{"compound": "delafossite YCuO2", "space_group": "R-3m", "system": "+3% biaxial strain in the (0001) plane, other dimensions held", "method": "HSE06 hybrid DFT", "calculated band gap [eV]": 3.9, "observed": "unstrained YCuO2 (phase not stated): optical gap = 3.5 eV"}
{"compound": "Cr2MoGe", "space_group": "Ama2, No. 40", "system": "-3% (010) biaxial strain, out-of-plane dimension fixed", "method": "DFT-LDA", "near-Fermi-level density of states (DOS, window half-width ≈ 0.2 eV) [states/eV per atom]": 0.654}
{"compound": "CaPb2Hf3O9", "space_group": "Cmmm", "system": "at 3 GPa", "method": "r2SCAN meta-GGA", "lattice constant a [Å]": 5.782, "cell length b [Å]": 17.30, "lattice parameter c [Å]": 4.071, "volumetric mass density [g/cm³]": 9.248, "average nearest-neighbour interatomic distance [Å]": 2.173, "shortest Hf–X distance (X in the first shell) [Å]": 2.029}
{"compound": "Ti2PbBaO6", "space_group": "Amm2, No. 38", "method": "GGA-PBEsol", "hole effective mass mh* harmonically averaged over directions [m0]": 0.695}